{"formula": "interstitial O near the interface of Al2O3 on cation-terminated In0.5Ga0.5As(001)", "case": "0.8 Å into the In0.5Ga0.5As from interface 2, the lower cation-terminated (001) face of In0.5Ga0.5As against Al2O3, bonded to 1 As + 1 In at charge 0, bonded to 1 Ga + 2 In at charge -2", "xc": "hybrid DFT (HSE06)", "remark": "one site in one model; one charge is only metastable; this method missed its lab check; includes rebonding", "ΔQ between the relaxed geometries of charge states 0 and -2 [amu^½ Å]": 21.2}